Computed values

Within PBEsol, ZrNi2Ge3 in I4/mmm is found to have an average volume per atom of 15.1 Å^3/atom.
Within PBEsol, LiCd2GaSeS3 in Cm is found to have an average volume per atom of 23.1 Å^3/atom.
Within SevenNet-l3i5 (machine-learned potential), ReZnPbSrO6 in No. 82 is found to have an average volume per atom of 13.0 Å^3/atom.
Al12Ni in No. 204 was studied in MACE-MPA-0 (machine-learned potential), where its average volume per atom equals 16.1 Å^3/atom.